DFT results

BaIrNiAs2 (I-4m2) was studied in SevenNet-0 (machine-learned potential), where its Hill shear modulus equals 18.01 GPa, its Young's modulus (Voigt–Reuss–Hill average) equals 49.36 GPa, its stiffness matrix element C11 equals 111.6 GPa, its stiffness matrix element C12 equals 45.81 GPa, its stiffness matrix element C13 equals 50.80 GPa and its stiffness matrix element C33 equals 68.16 GPa.

CsBiSeS (Cm, no. 8) was studied in PBEsol0, where its calculated VBM–CBM gap equals 2.2 eV.

NbRhAg2 intermetallic (P4/mmm, no. 123) was studied in DFT (PBEsol) (remark: doubtful: the cell is unstable against strain in DFT), where its stiffness matrix element C11 equals 225.2 GPa, its stiffness matrix element C12 equals 246.0 GPa, its stiffness matrix element C13 equals 117.5 GPa, its stiffness matrix element C33 equals 209.5 GPa and its stiffness matrix element C44 equals 26.43 GPa.

Sn4O2F2IBr (Cmm2, no. 35) was studied in DFT (r2SCAN), where its calculated VBM–CBM gap equals 1.9 eV.